Computed values

Crystal; Space group; Case; Functional; Remark; Result
BeSnAsP; I212121; -; DFT-r2SCAN; -; "shortest Be–P bond length 2.20 Å; shortest Be–As bond length 2.27 Å; shortest Sn–P bond length 2.54 Å"
Cu4SnP10; R3m; n-type conduction; r2SCAN with spin–orbit coupling; The undoped crystal's own electrons and holes change the coefficient by 10 μV/K or more up to 10¹⁹ per cm³ at 900 K, and the second set's often at heavier doping and lower temperature too. Those values hang on the gap, and on giving electrons and holes the same relaxation time. r2SCAN usually makes a gap too narrow. HSE06 gives these bands a gap of 1.04 eV; "thermopower at room temperature for a doping level of 1e+18 cm⁻³ -319 μV K⁻¹; thermopower at room temperature for a doping level of 1e+19 cm⁻³ -164 μV K⁻¹; thermopower at room temperature for a doping level of 1e+20 cm⁻³ -88 μV K⁻¹; thermopower at room temperature for a doping level of 1e+21 cm⁻³ -37 μV K⁻¹"